Relaxed structures from a DFT study of Sc on Si's site at the C core of the Frank partial of vacancy type in SiC (P63mc)

They can include metastable forms and reference structures, such as a clean host or a free molecule. Learned potentials proposed many of the starting structures, and made any amorphous part.

The defect in the dipole's cell (C360ScSi359, charge -1), relaxed in r2SCAN:
720
Lattice="15.9459 -19.0004 0.0069 16.0182 19.0004 0.1043 0 0 12.3107" pbc="T T T"
C 15.935 -9.072 0.032
C 14.198 -6.489 0.048
C 21.251 -8.985 0.053
Si 19.472 -8.428 0.05
C 19.48 -6.54 0.072
Si 15.982 -5.928 0.067
Si 21.235 -5.862 0.075
C 16.033 -4.058 0.102
C 21.253 -3.996 0.094
C 10.72 -3.72 0.06
Si 17.795 -3.436 0.108
Si 12.553 -3.341 0.098
C 17.875 -1.563 0.148
C 8.987 2.866 0.12
Si 10.728 3.742 0.149
Si 21.247 3.99 0.146
Si 16.03 4.055 0.149
C 10.69 5.606 0.114
Si 7.117 5.767 0.067
C 21.275 5.85 0.107
C 16.01 5.929 0.121
Si 12.455 6.373 0.116
Si 17.769 6.571 0.115
C 7.125 7.672 0.063
C 12.468 8.253 0.095
C 17.767 8.462 0.091
Si 10.66 8.685 0.086
Si 15.99 9.077 0.09
C 10.663 10.566 0.065
C 12.7 -1.516 0.179
Si 10.986 -0.878 0.214
Si 16.133 -0.935 0.156
Si 21.359 -0.912 0.15
C 16.125 0.93 0.188
Si 14.386 1.548 0.199
Si 19.538 1.552 0.219
C 14.293 3.408 0.157
C 19.492 3.422 0.154
C 11.037 0.912 0.275
C 21.275 0.917 0.303
Si 9.208 1.002 0.344
Sc 6.397 0.32 1.079
C 25.256 0.462 1.347
C 8.005 -3.345 1.405
Si 4.436 -2.301 1.44
C 4.324 -0.423 1.402
Si 0.779 0.321 1.438
C 16.779 -16.752 1.478
C 18.616 -14.19 1.529
C 13.232 -14.038 1.504
Si 15.032 -13.488 1.518
C 15.041 -11.569 1.545
C 9.73 -11.102 1.519
Si 13.286 -10.824 1.538
C 7.945 -8.393 1.503
Si 11.515 -8.151 1.539
C 6.165 -5.682 1.482
Si 7.973 -5.234 1.465
C 2.607 -2.931 1.453
Si 24.229 -1.103 1.54
C 30.88 -0.308 1.543
Si 27.183 0.531 1.481
C 6.353 2.551 1.526
Si 2.669 2.88 1.486
Si 20.402 -13.491 1.559
C 20.397 -11.564 1.578
Si 18.605 -10.987 1.566
C 18.596 -9.087 1.583
C 13.267 -8.932 1.555
C 23.924 -8.739 1.602
Si 16.828 -8.453 1.578
Si 22.117 -8.299 1.598
C 16.844 -6.564 1.603
C 22.117 -6.431 1.611
C 11.523 -6.271 1.556
Si 18.609 -5.933 1.613
Si 13.34 -5.834 1.59
Si 23.865 -5.709 1.601
C 18.647 -4.06 1.641
C 13.402 -3.986 1.634
C 23.843 -3.888 1.598
Si 15.183 -3.418 1.646
Si 20.397 -3.402 1.641
Si 9.813 -3.025 1.598
Si 25.497 -2.976 1.593
C 29.104 -2.935 1.569
C 27.363 2.52 1.565
Si 29.187 3.025 1.579
Si 8.026 3.365 1.633
Si 23.876 3.8 1.578
C 8.047 5.266 1.619
C 23.932 5.645 1.589
Si 25.753 6.002 1.603
Si 9.778 6.112 1.645
Si 20.414 6.508 1.643
C 9.8 7.994 1.627
Si 7.982 8.382 1.607
C 15.123 8.421 1.634
C 20.416 8.388 1.622
Si 23.993 8.721 1.61
Si 13.328 8.94 1.63
Si 18.654 9.077 1.625
C 13.319 10.84 1.608
C 18.64 10.973 1.607
Si 11.51 11.299 1.603
Si 22.201 11.414 1.604
Si 16.855 11.629 1.605
C 11.494 13.214 1.59
C 16.833 13.544 1.586
Si 13.216 14.087 1.583
Si 18.63 14.165 1.581
Si 14.967 16.753 1.559
C 15.279 -1.553 1.693
C 20.492 -1.542 1.683
Si 13.549 -0.917 1.715
Si 18.732 -0.936 1.691
C 13.563 0.925 1.746
C 18.696 0.928 1.748
Si 16.957 1.562 1.726
C 11.678 3.32 1.698
C 16.895 3.438 1.691
C 22.091 3.359 1.689
Si 13.406 3.988 1.69
Si 18.64 4.055 1.688
C 13.371 5.84 1.66
C 18.64 5.93 1.657
Si 15.123 6.535 1.656
C 9.937 -1.188 1.768
Si 11.817 1.504 1.791
Si 22.167 1.515 1.88
C 8.707 -0.108 2.034
C 7.321 -0.67 2.682
Si 24.477 1.275 2.833
Si 7.185 -2.536 2.907
Si 3.532 0.288 2.928
C 14.037 -16.692 3.01
Si 15.874 -16.099 3.022
Si 12.382 -13.299 3.047
Si 8.847 -7.855 3.042
C 8.836 -5.963 3.023
Si 5.31 -4.951 3.014
C 5.34 -3.023 2.98
C 1.677 -0.326 2.982
C 28.053 -0.271 3.044
C 3.584 2.244 3.014
Si 5.404 2.977 3.041
C 15.912 -14.17 3.053
Si 17.713 -13.552 3.07
C 17.716 -11.63 3.098
C 12.383 -11.386 3.072
Si 15.942 -10.968 3.09
Si 21.26 -10.872 3.128
Si 10.637 -10.572 3.061
C 15.935 -9.072 3.11
C 21.251 -8.985 3.133
C 10.601 -8.683 3.071
Si 14.178 -8.367 3.101
Si 19.471 -8.428 3.128
Si 24.798 -8.037 3.143
C 14.198 -6.489 3.126
C 19.481 -6.54 3.149
C 24.799 -6.166 3.14
Si 15.982 -5.928 3.144
Si 10.66 -5.576 3.093
Si 26.521 -5.268 3.136
C 10.711 -3.713 3.138
Si 22.991 -3.315 3.137
C 26.49 -3.338 3.13
Si 28.155 -2.334 3.103
C 23.156 -1.419 3.111
Si 29.955 0.354 3.079
C 24.696 3.093 3.095
Si 26.543 3.324 3.114
C 5.364 4.933 3.109
C 26.6 5.246 3.138
Si 7.114 5.767 3.148
Si 23.073 6.328 3.14
C 7.124 7.673 3.146
C 23.075 8.2 3.147
C 10.663 10.567 3.145
C 21.303 10.841 3.145
C 15.972 10.977 3.149
Si 14.173 11.551 3.144
Si 19.537 11.584 3.144
C 14.143 13.491 3.125
C 19.524 13.497 3.124
Si 15.925 14.185 3.121
C 15.892 16.112 3.102
Si 17.718 16.747 3.09
Si 21.236 -5.862 3.153
C 16.033 -4.058 3.179
C 21.253 -3.996 3.172
Si 17.795 -3.436 3.186
Si 12.546 -3.338 3.174
C 17.875 -1.563 3.225
Si 16.133 -0.935 3.233
Si 21.359 -0.912 3.227
C 8.988 2.877 3.189
C 14.293 3.409 3.233
C 19.492 3.422 3.232
Si 10.727 3.746 3.224
Si 21.247 3.99 3.224
Si 16.03 4.056 3.226
C 10.69 5.609 3.191
C 21.275 5.85 3.184
C 16.01 5.929 3.199
Si 12.456 6.374 3.195
Si 17.769 6.571 3.192
C 12.468 8.254 3.174
C 17.768 8.462 3.169
Si 10.66 8.685 3.164
Si 21.32 8.955 3.157
Si 15.99 9.076 3.169
C 12.683 -1.512 3.251
Si 10.964 -0.875 3.289
C 11.026 0.914 3.349
C 16.124 0.931 3.264
Si 14.385 1.549 3.274
Si 19.539 1.552 3.297
C 21.276 0.917 3.38
Si 9.199 1.024 3.442
Si 6.342 0.204 4.261
C 4.475 -0.365 4.436
C 25.256 0.462 4.425
Si 7.972 -5.238 4.548
C 8.001 -3.352 4.495
C 2.621 -2.906 4.529
Si 4.455 -2.311 4.5
Si 0.772 0.322 4.516
C 16.777 -16.751 4.558
C 18.613 -14.192 4.608
C 13.231 -14.038 4.582
Si 15.031 -13.488 4.595
Si 20.397 -13.489 4.641
C 15.041 -11.569 4.623
C 9.73 -11.102 4.597
Si 18.604 -10.986 4.646
Si 13.286 -10.824 4.615
C 13.266 -8.932 4.632
C 7.945 -8.394 4.581
Si 11.514 -8.15 4.616
C 11.523 -6.27 4.631
C 6.164 -5.685 4.559
C 29.105 -2.935 4.648
Si 24.228 -1.103 4.618
C 30.876 -0.307 4.626
Si 27.183 0.531 4.56
C 6.344 2.307 4.56
C 27.363 2.52 4.643
Si 2.666 2.879 4.554
Si 14.967 16.754 4.637
C 20.394 -11.564 4.664
C 18.595 -9.087 4.661
C 23.925 -8.741 4.681
Si 16.828 -8.453 4.655
Si 22.118 -8.3 4.676
C 16.845 -6.564 4.68
C 22.118 -6.432 4.689
Si 18.61 -5.934 4.691
Si 13.34 -5.833 4.665
Si 23.866 -5.709 4.68
C 18.648 -4.061 4.718
C 13.401 -3.984 4.708
C 23.843 -3.888 4.677
Si 15.183 -3.418 4.722
Si 20.397 -3.402 4.719
Si 9.811 -3.019 4.679
Si 25.497 -2.976 4.671
Si 29.187 3.025 4.658
Si 8.033 3.31 4.703
Si 23.876 3.8 4.655
C 8.028 5.227 4.696
C 23.931 5.645 4.667
C 13.371 5.84 4.738
C 18.64 5.931 4.735
Si 25.753 6.002 4.681
Si 9.775 6.098 4.721
Si 15.124 6.535 4.734
Si 20.414 6.508 4.721
C 9.796 7.985 4.705
Si 7.981 8.38 4.686
C 15.123 8.421 4.713
C 20.416 8.389 4.701
Si 23.993 8.721 4.687
Si 13.328 8.94 4.709
Si 18.654 9.077 4.704
C 13.319 10.84 4.687
C 18.64 10.973 4.687
Si 11.51 11.299 4.681
Si 22.201 11.412 4.682
Si 16.857 11.632 4.683
C 11.495 13.214 4.669
C 16.838 13.553 4.664
Si 13.216 14.087 4.661
Si 18.638 14.172 4.657
C 15.277 -1.553 4.767
C 20.492 -1.542 4.76
Si 13.546 -0.917 4.787
Si 18.733 -0.936 4.767
C 13.563 0.926 4.819
C 18.696 0.929 4.825
Si 16.958 1.562 4.802
C 11.678 3.32 4.772
C 16.895 3.439 4.769
C 22.091 3.359 4.767
Si 13.407 3.988 4.767
Si 18.64 4.056 4.766
C 9.942 -1.183 4.861
Si 11.819 1.503 4.862
Si 22.166 1.515 4.958
C 8.76 -0.065 5.103
C 7.277 -0.554 5.67
Si 24.476 1.276 5.91
Si 7.185 -2.515 5.974
C 1.711 -0.325 6.043
Si 3.565 0.303 6.003
C 14.037 -16.692 6.089
Si 15.873 -16.098 6.099
C 15.91 -14.171 6.132
Si 17.711 -13.554 6.148
Si 12.381 -13.299 6.125
C 12.383 -11.386 6.15
Si 10.637 -10.572 6.139
C 10.602 -8.683 6.148
Si 8.848 -7.856 6.12
C 8.838 -5.963 6.1
Si 5.316 -4.948 6.089
C 5.347 -3.007 6.053
C 28.052 -0.27 6.123
C 3.584 2.239 6.088
Si 5.404 2.914 6.108
C 17.714 -11.632 6.177
Si 15.942 -10.968 6.168
Si 21.262 -10.875 6.206
C 15.936 -9.072 6.187
C 21.253 -8.987 6.211
Si 14.179 -8.367 6.178
Si 19.473 -8.429 6.206
Si 24.799 -8.038 6.22
C 14.199 -6.49 6.201
C 19.481 -6.541 6.227
C 24.8 -6.167 6.218
Si 15.983 -5.929 6.221
Si 21.236 -5.862 6.231
Si 10.663 -5.576 6.169
Si 26.521 -5.268 6.214
C 21.253 -3.996 6.25
C 10.715 -3.713 6.213
Si 22.991 -3.315 6.214
C 26.491 -3.338 6.208
Si 28.156 -2.334 6.181
C 23.155 -1.418 6.189
Si 29.954 0.355 6.159
C 24.696 3.093 6.173
Si 26.542 3.324 6.192
C 5.379 4.884 6.165
C 26.6 5.246 6.215
Si 7.115 5.75 6.223
Si 23.073 6.328 6.218
C 7.125 7.661 6.222
C 23.075 8.2 6.224
C 17.768 8.462 6.248
Si 10.658 8.681 6.242
Si 21.32 8.955 6.235
Si 15.991 9.078 6.247
C 10.663 10.564 6.222
C 21.303 10.843 6.224
C 15.974 10.98 6.227
Si 14.175 11.552 6.222
Si 19.538 11.587 6.221
C 14.146 13.493 6.203
C 19.529 13.505 6.201
Si 15.929 14.188 6.199
C 15.9 16.116 6.179
Si 17.728 16.751 6.169
C 16.034 -4.059 6.254
Si 17.796 -3.436 6.262
Si 12.551 -3.339 6.25
C 17.876 -1.563 6.3
C 12.695 -1.513 6.328
Si 16.135 -0.935 6.307
Si 21.359 -0.912 6.305
C 16.126 0.93 6.339
Si 14.388 1.549 6.348
C 8.989 2.867 6.27
C 14.294 3.409 6.31
C 19.491 3.422 6.309
Si 10.731 3.743 6.301
Si 21.247 3.99 6.301
Si 16.03 4.056 6.304
C 10.688 5.605 6.268
C 21.274 5.85 6.262
C 16.01 5.929 6.277
Si 12.456 6.373 6.272
Si 17.769 6.571 6.27
C 12.467 8.253 6.251
Si 10.981 -0.873 6.368
C 11.046 0.916 6.428
Si 19.538 1.551 6.374
C 21.275 0.917 6.458
Si 9.224 1.023 6.53
Si 6.353 0.233 7.353
C 4.491 -0.356 7.513
C 25.255 0.462 7.503
C 16.782 -16.752 7.634
C 6.169 -5.678 7.635
Si 7.976 -5.228 7.618
C 8.006 -3.324 7.561
C 2.63 -2.901 7.607
Si 4.464 -2.305 7.582
Si 0.792 0.323 7.591
Si 27.182 0.531 7.637
C 6.348 2.292 7.643
Si 2.669 2.877 7.636
C 18.617 -14.197 7.683
C 13.231 -14.038 7.659
Si 15.03 -13.488 7.673
Si 20.407 -13.515 7.711
C 15.04 -11.569 7.701
C 20.4 -11.581 7.734
C 9.73 -11.102 7.674
Si 18.607 -10.993 7.721
Si 13.286 -10.824 7.693
C 18.598 -9.092 7.738
C 13.267 -8.933 7.71
Si 16.83 -8.455 7.733
C 7.944 -8.395 7.657
Si 11.516 -8.151 7.692
C 11.527 -6.272 7.706
Si 13.343 -5.835 7.742
Si 25.496 -2.976 7.749
C 29.108 -2.933 7.725
Si 24.228 -1.103 7.695
C 30.889 -0.306 7.7
C 27.363 2.52 7.721
Si 29.186 3.026 7.735
Si 23.876 3.8 7.733
C 23.931 5.645 7.745
C 11.496 13.214 7.746
C 16.842 13.556 7.742
Si 13.218 14.088 7.738
Si 18.642 14.176 7.736
Si 14.972 16.755 7.715
C 23.925 -8.744 7.758
Si 22.119 -8.3 7.753
C 16.845 -6.565 7.757
C 22.118 -6.432 7.766
Si 18.61 -5.934 7.768
Si 23.866 -5.708 7.757
C 18.647 -4.061 7.795
C 13.406 -3.987 7.783
C 23.843 -3.888 7.754
Si 15.187 -3.418 7.798
Si 20.396 -3.402 7.796
Si 9.824 -3.017 7.754
C 15.287 -1.554 7.842
C 20.491 -1.542 7.837
Si 18.732 -0.936 7.845
Si 8.038 3.305 7.786
C 16.895 3.438 7.846
C 22.091 3.359 7.845
Si 13.409 3.988 7.845
Si 18.64 4.055 7.844
C 8.028 5.22 7.775
C 13.372 5.84 7.815
C 18.64 5.93 7.813
Si 25.753 6.002 7.758
Si 9.775 6.095 7.8
Si 15.124 6.535 7.812
Si 20.414 6.508 7.799
C 9.796 7.982 7.783
Si 7.98 8.376 7.762
C 15.123 8.422 7.79
C 20.416 8.389 7.778
Si 23.992 8.72 7.765
Si 13.328 8.94 7.786
Si 18.655 9.078 7.782
C 13.319 10.841 7.764
C 18.642 10.975 7.764
Si 11.511 11.298 7.758
Si 22.203 11.414 7.76
Si 16.859 11.634 7.761
C 9.966 -1.185 7.936
Si 13.56 -0.917 7.862
C 13.575 0.925 7.896
C 18.695 0.928 7.903
Si 11.834 1.505 7.941
Si 16.956 1.562 7.88
C 11.68 3.321 7.851
Si 22.166 1.515 8.036
C 8.779 -0.072 8.162
C 7.304 -0.56 8.709
Si 24.476 1.276 8.988
C 5.356 -3.002 9.132
Si 7.198 -2.511 9.064
C 1.721 -0.324 9.121
Si 3.577 0.306 9.095
C 14.039 -16.691 9.165
Si 15.875 -16.098 9.177
C 15.911 -14.171 9.208
Si 17.712 -13.555 9.225
Si 12.381 -13.299 9.202
C 12.383 -11.386 9.227
Si 15.942 -10.969 9.245
Si 10.637 -10.572 9.216
C 10.603 -8.684 9.225
Si 8.85 -7.858 9.194
C 8.842 -5.967 9.169
Si 10.668 -5.581 9.243
Si 5.321 -4.945 9.169
C 28.054 -0.27 9.198
Si 29.957 0.355 9.233
C 3.59 2.238 9.17
Si 5.41 2.905 9.204
C 5.382 4.879 9.243
Si 17.733 16.752 9.25
C 17.715 -11.633 9.252
Si 21.263 -10.876 9.278
C 15.936 -9.072 9.265
C 21.253 -8.987 9.285
Si 14.179 -8.367 9.256
Si 19.473 -8.43 9.283
Si 24.799 -8.038 9.297
C 14.199 -6.49 9.28
C 19.481 -6.542 9.304
C 24.8 -6.167 9.295
Si 15.983 -5.928 9.299
Si 21.236 -5.862 9.308
Si 26.521 -5.267 9.291
C 16.034 -4.058 9.333
C 21.252 -3.996 9.327
C 10.726 -3.722 9.283
Si 17.795 -3.436 9.341
Si 12.56 -3.342 9.325
Si 22.99 -3.314 9.292
C 26.491 -3.338 9.285
Si 28.157 -2.333 9.258
C 23.155 -1.418 9.266
C 24.696 3.093 9.251
Si 26.542 3.324 9.269
C 26.6 5.246 9.293
C 10.688 5.603 9.347
Si 7.116 5.749 9.302
C 21.274 5.849 9.34
Si 23.073 6.328 9.296
Si 12.456 6.372 9.35
Si 17.769 6.571 9.348
C 7.125 7.66 9.299
C 23.075 8.201 9.302
C 12.467 8.252 9.329
C 17.768 8.463 9.325
Si 10.658 8.681 9.319
Si 21.321 8.956 9.313
Si 15.991 9.078 9.324
C 10.663 10.564 9.299
C 21.304 10.845 9.301
C 15.974 10.981 9.304
Si 14.175 11.552 9.299
Si 19.54 11.589 9.299
C 14.147 13.494 9.28
C 19.532 13.508 9.279
Si 15.931 14.189 9.277
C 15.903 16.118 9.257
C 17.876 -1.563 9.38
C 12.718 -1.518 9.4
Si 11.014 -0.877 9.437
Si 16.135 -0.936 9.387
Si 21.358 -0.912 9.383
C 16.126 0.929 9.42
Si 14.388 1.548 9.43
C 8.991 2.859 9.351
C 14.293 3.408 9.389
C 19.491 3.421 9.387
Si 10.732 3.741 9.38
Si 21.247 3.99 9.379
Si 16.03 4.055 9.382
C 16.01 5.929 9.354
C 11.061 0.914 9.5
C 21.274 0.917 9.536
Si 19.537 1.551 9.452
Si 9.242 1.012 9.595
Si 6.392 0.176 10.43
C 8.029 -3.361 10.627
C 4.507 -0.361 10.605
C 25.256 0.462 10.58
C 16.782 -16.751 10.711
C 13.232 -14.038 10.737
C 7.946 -8.393 10.734
C 6.171 -5.678 10.714
Si 7.984 -5.243 10.691
C 2.631 -2.901 10.686
Si 4.471 -2.306 10.668
Si 0.781 0.323 10.665
Si 27.183 0.531 10.714
C 6.357 2.303 10.749
Si 2.672 2.877 10.72
C 18.616 -14.194 10.759
Si 15.032 -13.488 10.751
Si 20.4 -13.493 10.78
C 15.041 -11.569 10.778
C 20.395 -11.567 10.804
C 9.73 -11.101 10.752
Si 18.604 -10.987 10.796
Si 13.286 -10.824 10.771
C 18.596 -9.088 10.815
C 13.267 -8.932 10.787
C 23.925 -8.741 10.834
Si 16.828 -8.453 10.811
Si 22.118 -8.3 10.83
Si 11.515 -8.151 10.771
C 16.844 -6.564 10.835
C 22.118 -6.432 10.844
C 11.524 -6.272 10.786
Si 18.609 -5.933 10.846
Si 13.341 -5.834 10.821
Si 23.866 -5.709 10.834
C 23.843 -3.888 10.831
Si 9.84 -3.033 10.824
Si 25.496 -2.976 10.826
C 29.106 -2.934 10.801
Si 24.228 -1.103 10.773
C 30.882 -0.306 10.772
C 27.363 2.52 10.798
Si 29.187 3.025 10.812
Si 23.876 3.8 10.811
C 23.932 5.645 10.823
Si 25.753 6.002 10.836
Si 7.981 8.38 10.838
Si 23.993 8.721 10.842
C 13.319 10.84 10.841
C 18.642 10.975 10.841
Si 11.511 11.299 10.835
Si 22.203 11.415 10.838
Si 16.859 11.634 10.839
C 11.495 13.215 10.823
C 16.842 13.555 10.819
Si 13.217 14.088 10.815
Si 18.643 14.177 10.816
Si 14.97 16.755 10.792
C 18.647 -4.061 10.874
C 13.404 -3.986 10.865
Si 15.185 -3.418 10.878
Si 20.396 -3.402 10.874
C 15.284 -1.554 10.925
C 20.491 -1.542 10.916
Si 13.555 -0.919 10.947
Si 18.732 -0.936 10.924
Si 8.039 3.309 10.87
C 11.679 3.319 10.931
C 16.895 3.438 10.925
C 22.091 3.359 10.922
Si 13.408 3.987 10.924
Si 18.64 4.055 10.922
C 8.03 5.225 10.853
C 13.371 5.839 10.893
C 18.64 5.93 10.89
Si 9.775 6.097 10.879
Si 15.124 6.535 10.889
Si 20.414 6.508 10.876
C 9.796 7.984 10.861
C 15.122 8.421 10.866
C 20.417 8.389 10.855
Si 13.328 8.94 10.863
Si 18.655 9.078 10.859
C 10.019 -1.207 10.987
C 13.569 0.923 10.98
C 18.695 0.928 10.981
Si 11.827 1.503 11.023
Si 16.957 1.561 10.959
Si 22.166 1.515 11.113
C 8.828 -0.135 11.196
C 7.423 -0.696 11.646
Si 7.212 -2.521 12.107
Si 24.477 1.275 12.066
C 14.038 -16.692 12.242
Si 5.32 -4.939 12.248
C 5.357 -2.997 12.213
C 1.689 -0.326 12.188
Si 3.546 0.29 12.195
Si 15.875 -16.099 12.255
C 15.913 -14.171 12.285
Si 17.714 -13.553 12.302
Si 12.382 -13.299 12.28
C 17.716 -11.63 12.329
C 12.383 -11.386 12.305
Si 15.942 -10.968 12.323
Si 10.637 -10.572 12.294
C 10.602 -8.683 12.304
Si 14.178 -8.367 12.334
Si 8.849 -7.856 12.275
C 8.839 -5.965 12.254
Si 10.664 -5.58 12.326
Si 28.156 -2.334 12.335
C 23.155 -1.419 12.344
C 28.054 -0.27 12.275
Si 29.956 0.355 12.31
C 3.594 2.245 12.255
Si 5.411 2.982 12.295
C 24.696 3.093 12.328
Si 26.543 3.324 12.347
C 5.366 4.932 12.306
C 15.896 16.114 12.333
Si 17.725 16.746 12.329
Si 21.261 -10.873 12.355
Si 24.798 -8.037 12.375
C 24.8 -6.166 12.372
Si 26.521 -5.268 12.368
Si 22.991 -3.315 12.37
C 26.491 -3.338 12.362
C 26.6 5.246 12.371
Si 23.073 6.329 12.373
C 23.076 8.201 12.38
Si 21.321 8.956 12.39
C 21.304 10.843 12.378
C 15.973 10.978 12.38
Si 14.174 11.551 12.376
Si 19.54 11.588 12.377
C 14.144 13.492 12.357
C 19.531 13.505 12.357
Si 15.927 14.186 12.355
